Calculated properties

compound & symmetry & method & ionization potential [eV] \\
\hline
Cu2HgSiS4(001) slab & I-42m & r2SCAN & 5.08 \\